Relaxed structures from a DFT study of Na on Ga's site at the threading edge (a-type) dislocation in GaN (P63mc)

They can include metastable forms and reference structures, such as a clean host or a free molecule. Learned potentials proposed many of the starting structures, and made any amorphous part.

The defect in the dipole's cell (Ga339N340Na, charge -2), relaxed in r2SCAN:
680
Lattice="27.1054 0 -0.0001 1.511 27.6512 -0.0001 0 0 10.3674" pbc="T T T"
Ga 2.556 1.935 -0.001
Ga 4.122 4.733 0.003
Ga 7.866 4.75 0.003
Ga 19.523 7.008 0.001
Ga 22.719 7.032 0
Ga 16.336 7.071 0
Ga 25.911 7.147 -0.001
Ga 1.946 7.351 0
Ga 10.043 7.399 0.001
Ga 17.975 9.805 0.004
Ga 21.074 9.772 0.004
Ga 14.913 9.942 0.004
Ga 24.164 9.85 0.005
Ga 27.194 10.045 0.005
Ga 11.896 10.128 0.005
Ga 3.013 10.372 0.001
Ga 8.97 10.413 0.002
Ga 19.52 12.546 0.004
Ga 22.578 12.568 0.004
Ga 16.498 12.693 0.003
Ga 25.587 12.765 0.003
Ga 13.502 12.892 0.004
Ga 1.445 13.052 0.003
Ga 10.528 13.121 0.005
Ga 4.452 13.262 0.004
Ga 7.515 13.283 0.005
Ga 24.017 15.471 -0.001
Ga 15.076 15.656 0.002
Ga 26.985 15.759 0.002
Ga 12.08 15.859 0.004
Ga 2.897 15.969 0.005
Ga 9.047 16.012 0.006
Ga 5.97 16.052 0.006
Ga 16.715 18.4 0.002
Ga 25.346 18.46 0.003
Ga 13.695 18.6 0.002
Ga 1.277 18.678 0.002
Ga 10.621 18.744 0.004
Ga 4.38 18.792 0.004
Ga 7.507 18.813 0.004
Ga 9.114 21.54 0
Ga 5.895 21.556 0
N 17.977 9.814 1.949
N 21.078 9.778 1.948
N 24.17 9.857 1.948
N 27.212 10.052 1.948
N 3.037 10.373 1.93
N 8.943 10.416 1.931
N 5.989 10.647 1.907
N 19.526 12.559 1.939
N 22.573 12.58 1.939
N 16.503 12.701 1.944
N 25.583 12.772 1.942
N 13.508 12.91 1.949
N 1.438 13.062 1.942
N 10.532 13.132 1.944
N 4.44 13.289 1.935
N 7.527 13.31 1.936
N 21.037 15.291 1.919
N 18.045 15.425 1.932
N 24.025 15.468 1.931
N 15.079 15.676 1.946
N 26.979 15.774 1.943
N 12.085 15.874 1.946
N 2.889 15.984 1.943
N 9.057 16.027 1.945
N 5.971 16.064 1.945
N 19.572 18.103 1.901
N 22.49 18.12 1.902
N 16.684 18.428 1.94
N 25.374 18.486 1.939
N 13.678 18.615 1.944
N 1.292 18.689 1.943
N 4.387 18.797 1.947
N 7.51 18.817 1.949
N 10.619 18.753 1.948
N 18.574 21.144 1.934
N 23.479 21.166 1.933
N 15.475 21.294 1.942
N 26.595 21.337 1.941
N 2.688 21.48 1.95
N 19.521 1.527 1.958
N 16.181 1.592 1.966
N 22.868 1.579 1.966
N 26.26 1.732 1.963
N 12.808 1.751 1.964
N 2.565 1.914 1.966
N 9.416 1.929 1.967
N 5.994 2.091 1.974
N 17.88 4.276 1.96
N 21.166 4.262 1.96
N 24.478 4.339 1.962
N 14.581 4.375 1.963
N 0.735 4.499 1.965
N 11.238 4.538 1.966
N 4.17 4.71 1.974
N 7.816 4.729 1.975
N 19.524 7.007 1.956
N 22.734 7.03 1.957
N 16.322 7.073 1.958
N 25.957 7.146 1.958
N 13.119 7.213 1.96
N 2.095 7.361 1.956
N 9.891 7.413 1.958
N 5.212 7.795 1.957
N 6.781 7.806 1.958
N 14.906 9.952 1.951
N 11.877 10.143 1.95
N 12.305 21.445 1.95
N 5.902 21.549 1.953
N 9.11 21.535 1.953
N 17.489 23.879 1.967
N 24.581 23.895 1.966
N 14.114 24.064 1.958
N 27.977 24.083 1.958
N 4.208 24.225 1.958
N 10.797 24.212 1.959
N 7.506 24.27 1.959
N 19.341 26.458 1.967
N 22.723 26.458 1.967
N 15.923 26.641 1.959
N 26.158 26.641 1.959
N 2.454 26.818 1.961
N 12.543 26.819 1.961
N 5.834 26.971 1.964
N 9.176 26.971 1.965
N 21.03 23.607 2.246
Ga 19.915 19.943 2.476
Ga 22.142 19.959 2.475
Ga 17.85 0.654 2.584
Ga 21.193 0.652 2.584
Ga 14.47 0.821 2.59
Ga 24.587 0.818 2.59
Ga 0.889 1 2.592
Ga 11.083 1.003 2.592
Ga 4.308 1.171 2.59
Ga 7.679 1.173 2.59
Ga 16.216 3.43 2.593
Ga 19.521 3.363 2.59
Ga 22.832 3.414 2.593
Ga 12.88 3.585 2.593
Ga 26.186 3.563 2.593
Ga 2.483 3.75 2.598
Ga 9.498 3.768 2.598
Ga 5.995 3.967 2.598
Ga 17.909 6.113 2.594
Ga 21.135 6.098 2.594
Ga 14.686 6.213 2.595
Ga 24.374 6.173 2.595
Ga 0.528 6.331 2.594
Ga 11.45 6.375 2.594
Ga 3.817 6.53 2.596
Ga 8.176 6.551 2.597
Ga 19.52 8.843 2.597
Ga 16.403 8.912 2.598
Ga 22.649 8.865 2.598
Ga 25.756 8.979 2.599
Ga 13.325 9.054 2.6
Ga 1.7 9.185 2.601
Ga 10.292 9.243 2.602
Ga 4.611 9.55 2.596
Ga 7.379 9.567 2.596
Ga 17.981 11.647 2.597
Ga 21.057 11.608 2.596
Ga 24.13 11.69 2.597
Ga 14.947 11.796 2.598
Ga 27.151 11.895 2.596
Ga 11.947 11.994 2.598
Ga 3.008 12.194 2.597
Ga 8.974 12.238 2.598
Ga 5.989 12.403 2.598
Ga 19.513 14.38 2.591
Ga 22.574 14.402 2.591
Ga 16.501 14.538 2.593
Ga 25.581 14.606 2.592
Ga 13.524 14.761 2.595
Ga 1.439 14.895 2.596
Ga 10.53 14.966 2.597
Ga 4.447 15.095 2.599
Ga 7.507 15.116 2.599
Ga 21.037 17.097 2.57
Ga 18.059 17.252 2.583
Ga 24.013 17.293 2.584
Ga 15.128 17.528 2.592
Ga 26.94 17.616 2.593
Ga 12.114 17.716 2.594
Ga 2.863 17.81 2.595
Ga 5.953 17.888 2.596
Ga 9.052 17.853 2.596
Ga 16.977 20.265 2.58
Ga 25.087 20.315 2.58
Ga 1.12 20.518 2.584
Ga 13.855 20.453 2.583
Ga 4.309 20.627 2.589
Ga 7.504 20.648 2.591
Ga 10.689 20.586 2.589
Ga 19.2 22.92 2.594
Ga 22.864 22.938 2.594
Ga 15.761 23.12 2.575
Ga 26.318 23.158 2.575
Ga 2.567 23.312 2.585
Ga 12.428 23.279 2.585
Ga 5.866 23.384 2.588
Ga 9.142 23.371 2.588
Ga 21.031 25.497 2.592
Ga 17.601 25.708 2.574
Ga 24.47 25.721 2.575
Ga 14.204 25.895 2.585
Ga 27.887 25.911 2.585
Ga 4.169 26.063 2.588
Ga 7.505 26.112 2.588
Ga 10.835 26.053 2.588
N 17.912 6.125 4.548
N 21.129 6.111 4.548
N 14.709 6.217 4.547
N 24.351 6.183 4.547
N 0.449 6.325 4.544
N 11.533 6.365 4.545
N 3.562 6.49 4.525
N 8.437 6.51 4.526
N 19.517 8.84 4.542
N 16.404 8.903 4.542
N 22.644 8.861 4.541
N 13.341 9.04 4.542
N 25.742 8.969 4.54
N 1.663 9.166 4.536
N 10.333 9.221 4.538
N 4.54 9.536 4.508
N 7.454 9.553 4.509
N 17.969 11.629 4.536
N 21.057 11.593 4.535
N 24.14 11.672 4.535
N 14.939 11.779 4.539
N 27.158 11.879 4.537
N 11.942 11.973 4.541
N 3.005 12.188 4.529
N 8.979 12.23 4.53
N 5.99 12.367 4.518
N 19.5 14.347 4.523
N 22.589 14.369 4.522
N 16.493 14.523 4.532
N 25.591 14.593 4.531
N 13.514 14.739 4.539
N 1.448 14.882 4.534
N 10.521 14.952 4.538
N 4.455 15.076 4.533
N 7.5 15.098 4.534
N 21.039 17.015 4.489
N 18.083 17.243 4.514
N 23.992 17.286 4.514
N 15.14 17.507 4.537
N 26.929 17.6 4.535
N 12.114 17.7 4.54
N 2.862 17.798 4.538
N 9.047 17.841 4.541
N 5.951 17.878 4.54
N 20.242 19.858 4.53
N 21.817 19.87 4.529
N 17.108 20.238 4.536
N 24.958 20.293 4.535
N 13.889 20.442 4.544
N 28.192 20.512 4.543
N 4.3 20.627 4.545
N 7.502 20.649 4.546
N 10.695 20.583 4.546
N 15.751 23.123 4.545
N 26.328 23.165 4.544
N 2.571 23.326 4.548
N 12.422 23.289 4.549
N 5.867 23.396 4.549
N 9.139 23.382 4.55
N 17.588 25.747 4.545
N 24.483 25.763 4.544
N 17.84 0.706 4.553
N 21.203 0.707 4.553
N 14.462 0.855 4.554
N 24.594 0.856 4.554
N 0.893 1.032 4.556
N 11.079 1.03 4.556
N 4.315 1.206 4.561
N 7.673 1.206 4.561
N 19.52 3.394 4.553
N 22.833 3.446 4.553
N 16.213 3.457 4.554
N 12.885 3.605 4.554
N 26.182 3.587 4.554
N 2.473 3.768 4.562
N 9.51 3.781 4.562
N 5.995 4.028 4.574
N 19.156 22.935 4.585
N 22.91 22.956 4.584
N 21.032 25.614 4.593
N 14.195 25.92 4.551
N 27.895 25.941 4.55
N 4.176 26.091 4.554
N 7.505 26.133 4.553
N 10.826 26.077 4.554
Ga 4.885 7.712 5.091
Ga 7.111 7.728 5.093
Ga 19.521 1.54 5.183
Ga 16.19 1.606 5.181
Ga 22.859 1.597 5.182
Ga 12.82 1.765 5.182
Ga 26.247 1.751 5.182
Ga 2.555 1.933 5.183
Ga 9.427 1.944 5.182
Ga 5.995 2.119 5.18
Ga 17.883 4.283 5.182
Ga 21.161 4.271 5.183
Ga 24.465 4.35 5.182
Ga 14.593 4.381 5.181
Ga 0.71 4.507 5.18
Ga 11.264 4.542 5.179
Ga 4.121 4.732 5.186
Ga 7.867 4.75 5.187
Ga 19.523 7.008 5.184
Ga 22.718 7.031 5.184
Ga 16.336 7.07 5.184
Ga 25.909 7.145 5.183
Ga 13.168 7.207 5.183
Ga 1.945 7.351 5.184
Ga 10.043 7.399 5.184
Ga 17.975 9.805 5.188
Ga 21.074 9.772 5.188
Ga 14.913 9.942 5.188
Ga 24.164 9.85 5.189
Ga 27.193 10.044 5.189
Ga 11.897 10.128 5.189
Ga 3.013 10.373 5.184
Ga 8.97 10.413 5.185
Ga 5.99 10.572 5.174
Ga 19.52 12.546 5.187
Ga 22.579 12.569 5.188
Ga 16.499 12.694 5.187
Ga 25.587 12.767 5.187
Ga 13.503 12.894 5.187
Ga 1.444 13.055 5.187
Ga 10.528 13.122 5.189
Ga 4.452 13.263 5.188
Ga 7.515 13.284 5.189
Ga 21.038 15.265 5.182
Ga 18.055 15.428 5.183
Ga 24.017 15.472 5.183
Ga 15.08 15.663 5.185
Ga 26.98 15.766 5.185
Ga 12.082 15.861 5.188
Ga 2.895 15.971 5.189
Ga 9.048 16.012 5.19
Ga 5.969 16.053 5.189
Ga 19.649 18.105 5.176
Ga 22.415 18.124 5.177
Ga 16.73 18.417 5.183
Ga 25.33 18.479 5.184
Ga 13.7 18.604 5.186
Ga 1.272 18.682 5.187
Ga 10.623 18.745 5.188
Ga 4.378 18.793 5.187
Ga 7.507 18.813 5.188
Ga 18.836 21.115 5.175
Ga 23.222 21.139 5.174
Ga 15.569 21.287 5.178
Ga 26.505 21.334 5.178
Ga 12.335 21.446 5.181
Ga 2.657 21.487 5.181
Ga 9.116 21.54 5.184
Ga 5.893 21.556 5.183
Ga 21.031 23.708 5.172
Ga 17.507 23.897 5.173
Ga 24.563 23.916 5.173
Ga 14.135 24.075 5.176
Ga 27.955 24.099 5.176
Ga 4.2 24.242 5.18
Ga 10.804 24.226 5.18
Ga 7.506 24.283 5.181
Ga 19.342 26.491 5.185
Ga 22.723 26.493 5.185
Ga 15.942 26.657 5.18
Ga 26.138 26.662 5.18
Ga 2.442 26.84 5.181
Ga 12.553 26.836 5.181
Ga 5.834 26.992 5.181
Ga 9.175 26.99 5.181
N 19.521 1.522 7.149
N 16.181 1.593 7.146
N 22.869 1.58 7.145
N 26.262 1.733 7.146
N 12.807 1.752 7.147
N 2.566 1.915 7.15
N 17.881 4.276 7.145
N 21.166 4.262 7.144
N 24.478 4.339 7.145
N 14.581 4.375 7.146
N 0.736 4.499 7.149
N 11.237 4.539 7.15
N 19.524 7.007 7.14
N 22.734 7.03 7.14
N 16.323 7.073 7.141
N 25.957 7.146 7.141
N 13.118 7.214 7.143
N 2.095 7.362 7.14
N 9.89 7.414 7.141
N 5.213 7.795 7.14
N 6.781 7.806 7.141
N 17.978 9.814 7.133
N 21.078 9.778 7.132
N 24.17 9.858 7.132
N 14.906 9.952 7.135
N 11.877 10.143 7.134
N 27.212 10.053 7.131
N 3.037 10.373 7.113
N 8.943 10.416 7.114
N 5.989 10.647 7.091
N 19.526 12.559 7.123
N 22.573 12.581 7.122
N 16.503 12.701 7.128
N 25.583 12.772 7.126
N 13.508 12.909 7.132
N 1.438 13.061 7.125
N 10.532 13.132 7.127
N 4.44 13.289 7.119
N 7.527 13.31 7.12
N 21.037 15.293 7.103
N 18.045 15.426 7.115
N 24.024 15.469 7.115
N 15.079 15.675 7.128
N 26.979 15.773 7.125
N 12.085 15.874 7.13
N 2.889 15.984 7.127
N 9.057 16.027 7.129
N 5.971 16.064 7.128
N 19.572 18.108 7.089
N 22.488 18.126 7.09
N 16.681 18.426 7.118
N 25.376 18.484 7.117
N 13.677 18.614 7.128
N 1.293 18.688 7.126
N 4.387 18.796 7.131
N 7.51 18.817 7.132
N 10.618 18.752 7.131
N 18.562 21.123 7.089
N 23.489 21.145 7.089
N 15.473 21.294 7.128
N 26.597 21.336 7.127
N 12.303 21.445 7.133
N 2.69 21.48 7.133
N 5.902 21.549 7.136
N 9.109 21.535 7.136
N 17.451 23.896 7.123
N 24.619 23.912 7.122
N 14.108 24.065 7.135
N 27.983 24.084 7.135
N 4.21 24.225 7.14
N 10.795 24.213 7.14
N 7.506 24.27 7.142
N 19.315 26.465 7.141
N 22.75 26.465 7.141
N 15.916 26.645 7.143
N 26.165 26.645 7.143
N 2.456 26.819 7.144
N 12.54 26.819 7.144
N 5.835 26.971 7.148
N 9.175 26.972 7.148
N 9.416 1.929 7.15
N 5.995 2.091 7.157
N 4.17 4.71 7.157
N 7.816 4.729 7.158
N 21.03 23.635 7.174
Ga 19.913 19.95 7.676
Ga 22.142 19.967 7.677
Ga 17.844 0.654 7.786
Ga 21.199 0.653 7.786
Ga 14.468 0.824 7.774
Ga 24.589 0.822 7.774
Ga 0.89 1.001 7.776
Ga 11.082 1.004 7.775
Ga 4.309 1.172 7.774
Ga 7.679 1.173 7.773
Ga 16.215 3.43 7.777
Ga 19.521 3.363 7.777
Ga 22.833 3.415 7.777
Ga 12.88 3.586 7.777
Ga 26.187 3.564 7.777
Ga 2.483 3.751 7.781
Ga 9.498 3.768 7.781
Ga 5.995 3.967 7.782
Ga 17.91 6.113 7.779
Ga 21.135 6.098 7.778
Ga 14.686 6.213 7.778
Ga 24.374 6.174 7.778
Ga 0.528 6.331 7.778
Ga 11.449 6.376 7.778
Ga 3.817 6.53 7.779
Ga 8.176 6.551 7.781
Ga 19.52 8.844 7.781
Ga 16.403 8.912 7.782
Ga 22.649 8.865 7.781
Ga 25.756 8.98 7.783
Ga 13.325 9.054 7.783
Ga 1.7 9.185 7.785
Ga 10.292 9.244 7.785
Ga 4.611 9.55 7.779
Ga 7.379 9.567 7.779
Ga 17.981 11.647 7.78
Ga 21.057 11.608 7.779
Ga 24.13 11.69 7.78
Ga 14.947 11.796 7.781
Ga 27.151 11.895 7.78
Ga 11.947 11.994 7.781
Ga 3.008 12.194 7.781
Ga 8.974 12.238 7.781
Ga 5.989 12.403 7.782
Ga 19.513 14.381 7.775
Ga 22.573 14.402 7.775
Ga 16.501 14.538 7.776
Ga 25.581 14.607 7.776
Ga 13.524 14.76 7.778
Ga 1.439 14.894 7.779
Ga 10.529 14.965 7.78
Ga 4.447 15.095 7.782
Ga 7.507 15.116 7.783
Ga 21.036 17.099 7.756
Ga 18.058 17.253 7.767
Ga 24.013 17.295 7.768
Ga 15.127 17.526 7.774
Ga 26.941 17.614 7.775
Ga 12.113 17.715 7.778
Ga 2.864 17.81 7.779
Ga 5.953 17.887 7.78
Ga 9.052 17.853 7.78
Ga 16.97 20.256 7.77
Ga 25.093 20.307 7.77
Ga 1.123 20.517 7.769
Ga 13.851 20.451 7.768
Ga 4.31 20.626 7.773
Ga 7.504 20.648 7.775
Ga 10.688 20.586 7.773
Ga 19.08 22.902 7.782
Ga 22.984 22.923 7.782
Ga 15.74 23.122 7.768
Ga 26.339 23.159 7.768
Ga 2.571 23.312 7.768
Ga 12.423 23.279 7.768
Ga 5.867 23.384 7.771
Ga 9.141 23.371 7.771
Ga 21.031 25.546 7.799
Ga 17.588 25.714 7.775
Ga 24.484 25.726 7.776
Ga 14.198 25.896 7.771
Ga 27.892 25.912 7.771
Ga 4.17 26.063 7.772
Ga 7.505 26.112 7.772
Ga 10.833 26.053 7.772
N 17.814 0.736 9.745
N 21.229 0.737 9.745
N 14.455 0.86 9.737
N 24.601 0.863 9.737
N 0.897 1.035 9.739
N 11.075 1.033 9.74
N 4.316 1.208 9.745
N 7.672 1.207 9.745
N 19.52 3.399 9.737
N 16.206 3.468 9.737
N 22.841 3.457 9.737
N 12.882 3.608 9.738
N 26.184 3.59 9.738
N 2.474 3.769 9.745
N 9.508 3.783 9.746
N 17.912 6.126 9.732
N 21.129 6.113 9.732
N 14.706 6.221 9.731
N 24.353 6.187 9.73
N 0.45 6.326 9.728
N 11.532 6.366 9.729
N 3.563 6.491 9.709
N 8.437 6.511 9.71
N 19.517 8.84 9.725
N 16.404 8.904 9.726
N 22.644 8.862 9.725
N 13.34 9.042 9.725
N 25.743 8.97 9.723
N 1.663 9.166 9.72
N 10.332 9.221 9.722
N 4.541 9.535 9.691
N 7.454 9.553 9.692
N 17.969 11.629 9.72
N 21.057 11.592 9.719
N 24.14 11.672 9.719
N 14.939 11.778 9.723
N 27.159 11.878 9.72
N 11.941 11.972 9.724
N 3.007 12.186 9.712
N 8.979 12.23 9.714
N 5.99 12.366 9.702
N 19.501 14.347 9.706
N 22.588 14.368 9.706
N 16.493 14.521 9.716
N 25.592 14.591 9.715
N 13.511 14.734 9.723
N 1.451 14.877 9.717
N 10.52 14.951 9.721
N 4.456 15.075 9.716
N 7.5 15.097 9.717
N 21.039 17.016 9.672
N 18.08 17.239 9.697
N 23.995 17.282 9.697
N 15.129 17.494 9.719
N 26.941 17.587 9.717
N 12.109 17.697 9.724
N 2.867 17.795 9.721
N 9.046 17.84 9.724
N 5.952 17.877 9.723
N 20.235 19.867 9.722
N 21.826 19.879 9.723
N 17.068 20.201 9.725
N 24.998 20.256 9.724
N 13.874 20.437 9.727
N 28.207 20.506 9.726
N 4.305 20.626 9.728
N 7.502 20.648 9.729
N 10.69 20.581 9.729
N 18.886 22.846 9.666
N 23.18 22.874 9.665
N 15.688 23.126 9.733
N 26.39 23.168 9.732
N 2.589 23.326 9.731
N 12.403 23.289 9.732
N 5.871 23.396 9.733
N 9.135 23.382 9.733
N 17.577 25.749 9.74
N 21.033 25.813 9.678
N 24.495 25.766 9.74
N 14.186 25.924 9.736
N 27.904 25.945 9.735
N 4.179 26.093 9.738
N 7.505 26.134 9.737
N 10.823 26.079 9.738
N 5.995 4.029 9.758
Ga 4.885 7.711 10.275
Ga 7.111 7.728 10.276
Na 21.03 23.544 10.258
Ga 19.372 26.489 10.349
Ga 22.693 26.492 10.35
Ga 19.521 1.534 10.355
Ga 16.181 1.617 10.365
Ga 22.868 1.608 10.366
Ga 12.817 1.767 10.365
Ga 26.25 1.753 10.366
Ga 9.425 1.946 10.366
Ga 5.995 2.12 10.364
Ga 17.882 4.283 10.364
Ga 21.163 4.271 10.365
Ga 14.59 4.386 10.365
Ga 24.468 4.355 10.365
Ga 0.711 4.508 10.364
Ga 11.262 4.543 10.363
Ga 13.167 7.209 10.366
Ga 5.991 10.571 10.358
Ga 21.038 15.267 10.366
Ga 18.054 15.426 10.366
Ga 19.647 18.109 10.355
Ga 22.417 18.127 10.356
Ga 18.775 21.115 10.357
Ga 23.284 21.143 10.357
Ga 15.551 21.285 10.356
Ga 26.522 21.332 10.356
Ga 12.328 21.445 10.364
Ga 2.665 21.487 10.364
Ga 17.463 23.88 10.355
Ga 24.608 23.901 10.355
Ga 14.109 24.078 10.363
Ga 27.982 24.102 10.363
Ga 4.208 24.243 10.364
Ga 10.796 24.227 10.365
Ga 7.505 24.284 10.366
Ga 15.94 26.66 10.361
Ga 26.141 26.665 10.362
Ga 2.446 26.844 10.364
Ga 12.549 26.839 10.364
Ga 5.836 26.994 10.365
Ga 9.174 26.992 10.365
